GGA-PBEsol run on cubic Ni6Zn2B (space group Fm-3m) finished: formation energy per atom = -0.23 eV per atom
the Bethe-Salpeter equation (on r2SCAN's bands, from HSE06's gap) run on cubic Sr6ZrO8 (space group Fm-3m), gap: HSE06 finished: E_opt (lowest bright exciton, band gap from HSE06) = 4.65 eV